DFT results

Calculations on FeMnNi4Rh2 (P4mm, tetragonal) with r²SCAN yield a volumetric mass density of 9.55 g/cm³, a decomposition energy ΔEd (compound minus competing phases) of 44 meV atom⁻¹, an E_coh per atom of 4.81 eV atom⁻¹ and an electronic density of states at the Fermi level N(EF) of 0.59 per eV per atom.

With r²SCAN, we obtain for BaGe2Pd4Si2Y (P4/mmm, tetragonal) a volumetric mass density of 7.28 g/cm³, a decomposition energy ΔEd (compound minus competing phases) of 40 meV atom⁻¹, an E_coh per atom of 4.77 eV atom⁻¹ and an electronic density of states at the Fermi level N(EF) of 0.46 per eV per atom.

Calculations on AlGaTe2 (P-6m2, hexagonal) with optB86b-vdW yield a volumetric mass density of 4.72 g/cm³ and a decomposition energy ΔEd (compound minus competing phases) of 15 meV atom⁻¹.

Calculations on CoGaZn3 (R-3m, rhombohedral) with r²SCAN yield a volumetric mass density of 6.64 g/cm³, a decomposition energy ΔEd (compound minus competing phases) of 57 meV atom⁻¹ and an E_coh per atom of 2.45 eV atom⁻¹.

With r²SCAN, we obtain for MnPt3 (I4/mmm) a volumetric mass density of 17.69 g/cm³, an E_coh per atom of 5.50 eV atom⁻¹ and an electronic density of states at the Fermi level N(EF) of 1.069 per eV per atom.

With r²SCAN+rVV10, we obtain for Ba2CuHfPO3 (P4/nmm) a volumetric mass density of 7.31 g/cm³, a decomposition energy ΔEd (compound minus competing phases) of 121 meV atom⁻¹ and an E_coh per atom of 5.96 eV atom⁻¹.

Calculations on AsO3Sc (R-3, rhombohedral) with r²SCAN+rVV10 yield a volumetric mass density of 3.87 g/cm³, a decomposition energy ΔEd (compound minus competing phases) of 59 meV atom⁻¹ and an E_coh per atom of 5.72 eV atom⁻¹.

Calculations on CsF10O2RbTe2 (P1, triclinic) with r²SCAN yield a volumetric mass density of 4.14 g/cm³, a decomposition energy ΔEd (compound minus competing phases) of 2 meV atom⁻¹ and an E_coh per atom of 3.54 eV atom⁻¹.

With r²SCAN+rVV10, we obtain for CaGaGeO6Y (P21, monoclinic) a volumetric mass density of 5.74 g/cm³, a decomposition energy ΔEd (compound minus competing phases) of 40 meV atom⁻¹ and an E_coh per atom of 5.90 eV atom⁻¹.

Calculations on AgMg3O12P3Pd (C2/c, monoclinic) with r²SCAN+rVV10 yield a volumetric mass density of 4.34 g/cm³, a decomposition energy ΔEd (compound minus competing phases) of 2 meV atom⁻¹ and an E_coh per atom of 5.30 eV atom⁻¹.

Calculations on Cd3Pt5 (P4/mmm, tetragonal) with r²SCAN yield a volumetric mass density of 16.49 g/cm³, a decomposition energy ΔEd (compound minus competing phases) of 16 meV atom⁻¹, an E_coh per atom of 4.26 eV atom⁻¹ and an electronic density of states at the Fermi level N(EF) of 0.64 per eV per atom.

Calculations on MoN2Ni (P63/mmc, hexagonal) with r²SCAN yield a volumetric mass density of 8.05 g/cm³, a decomposition energy ΔEd (compound minus competing phases) of 5 meV atom⁻¹, an E_coh per atom of 5.29 eV atom⁻¹ and an electronic density of states at the Fermi level N(EF) of 0.07 per eV per atom.

With r²SCAN, we obtain for Al4Th (P6/mmm, hexagonal) a volumetric mass density of 4.83 g/cm³, an E_coh per atom of 4.16 eV atom⁻¹ and an electronic density of states at the Fermi level N(EF) of 0.197 per eV per atom.

Calculations on BiFMg16O31Si7 (R3m, rhombohedral) with r²SCAN0 yield a volumetric mass density of 4.04 g/cm³.

With r²SCAN, we obtain for Al5CuO9 (P321, trigonal) a volumetric mass density of 4.38 g/cm³, a decomposition energy ΔEd (compound minus competing phases) of 26 meV atom⁻¹ and an E_coh per atom of 6.00 eV atom⁻¹.

With r²SCAN+rVV10, we obtain for HgNa2Te (Fm-3m, cubic) a volumetric mass density of 5.81 g/cm³, a decomposition energy ΔEd (compound minus competing phases) of 69 meV atom⁻¹ and an E_coh per atom of 2.14 eV atom⁻¹.

Calculations on C6Ga3Hf10Sn2 (P-6m2, hexagonal) with r²SCAN yield a volumetric mass density of 11.23 g/cm³, a decomposition energy ΔEd (compound minus competing phases) of 35 meV atom⁻¹, an E_coh per atom of 6.77 eV atom⁻¹ and an electronic density of states at the Fermi level N(EF) of 0.23 per eV per atom.

Calculations on Dy2O3 (R-3m) with GGA-PBEsol yield a volumetric mass density of 9.35 g/cm³ and a decomposition energy ΔEd (compound minus competing phases) of 70 meV atom⁻¹. Experimentally, Dy2O3 (Ia-3) has a density of 8.16 g/cm³.

With r²SCAN, we obtain for Pd15Te4 (I-43d, cubic) a volumetric mass density of 11.10 g/cm³, a decomposition energy ΔEd (compound minus competing phases) of 53 meV atom⁻¹, an E_coh per atom of 3.91 eV atom⁻¹ and an electronic density of states at the Fermi level N(EF) of 0.52 per eV per atom.

Calculations on TiO2 (C2/m) with r²SCAN yield a volumetric mass density of 3.32 g/cm³, a decomposition energy ΔEd (compound minus competing phases) of 65 meV atom⁻¹ and an E_coh per atom of 6.72 eV atom⁻¹. In experiments on TiO2 (rutile, P42/mnm), the density is 4.26 g/cm³ (specific gravity) and the cohesive energy is 6.63 eV per atom.

With r²SCAN+rVV10, we obtain for Cl8CsK3Sn2 (P1, triclinic) a volumetric mass density of 3.03 g/cm³ and a decomposition energy ΔEd (compound minus competing phases) of 13 meV atom⁻¹.

With r²SCAN+rVV10, we obtain for BrGe4SiY3 (Pmmn, orthorhombic) a volumetric mass density of 5.65 g/cm³, a decomposition energy ΔEd (compound minus competing phases) of 60 meV atom⁻¹, an E_coh per atom of 4.84 eV atom⁻¹ and an electronic density of states at the Fermi level N(EF) of 0.31 per eV per atom.

With r²SCAN, we obtain for LiMo6Na3Se8 (R-3, rhombohedral) a volumetric mass density of 5.70 g/cm³, a decomposition energy ΔEd (compound minus competing phases) of 50 meV atom⁻¹ and an E_coh per atom of 4.09 eV atom⁻¹.

With r²SCAN+rVV10, we obtain for B8 BeTe a volumetric mass density of 5.91 g/cm³, a decomposition energy ΔEd (compound minus competing phases) of 541 meV atom⁻¹, an E_coh per atom of 3.12 eV atom⁻¹ and an electronic density of states at the Fermi level N(EF) of 0.12 per eV per atom. In experiments on BeTe (F-43m), the cohesive energy is 661 kJ/mol (heats of formation). In experiments on BeTe (zincblende, F-43m), the density is 5.09 g/cm³ (calculated (X-ray) density).

Calculations on PtSr4 (Cmce, orthorhombic) with r²SCAN+rVV10 yield a volumetric mass density of 4.02 g/cm³, a decomposition energy ΔEd (compound minus competing phases) of 1 meV atom⁻¹, an E_coh per atom of 3.21 eV atom⁻¹ and an electronic density of states at the Fermi level N(EF) of 0.64 per eV per atom.

Calculations on GdAg15Al7[BO3(OH)](BO4)7 (P1) with r²SCAN yield a volumetric mass density of 6.10 g/cm³, a decomposition energy ΔEd (compound minus competing phases) of 99 meV atom⁻¹ and an E_coh per atom of 5.24 eV atom⁻¹.

With r²SCAN, we obtain for BiO3Sc (Pnma, orthorhombic) a volumetric mass density of 7.28 g/cm³, a decomposition energy ΔEd (compound minus competing phases) of 83 meV atom⁻¹ and an E_coh per atom of 5.45 eV atom⁻¹.

Calculations on Hf3Mg4N8Sc (R-3m, rhombohedral) with r²SCAN yield a volumetric mass density of 7.37 g/cm³, a decomposition energy ΔEd (compound minus competing phases) of 64 meV atom⁻¹, an E_coh per atom of 5.86 eV atom⁻¹ and an electronic density of states at the Fermi level N(EF) of 0.24 per eV per atom.

With r²SCAN, we obtain for Se3SrZr (Pnma, orthorhombic) a volumetric mass density of 5.13 g/cm³, a decomposition energy ΔEd (compound minus competing phases) of 26 meV atom⁻¹ and an E_coh per atom of 4.88 eV atom⁻¹.

With r²SCAN+rVV10, we obtain for RbSnSb (P63mc) a volumetric mass density of 4.73 g/cm³, a decomposition energy ΔEd (compound minus competing phases) of -39 meV atom⁻¹ and an E_coh per atom of 2.79 eV atom⁻¹.

With r²SCAN, we obtain for Au2Cr3Si6 (Immm, orthorhombic) a volumetric mass density of 8.41 g/cm³, an E_coh per atom of 4.29 eV atom⁻¹ and an electronic density of states at the Fermi level N(EF) of 0.162 per eV per atom.

With r²SCAN, we obtain for DyPdSb (P63mc, hexagonal) a volumetric mass density of 9.65 g/cm³, a decomposition energy ΔEd (compound minus competing phases) of 63 meV atom⁻¹ and an electronic density of states at the Fermi level N(EF) of 0.07 per eV per atom.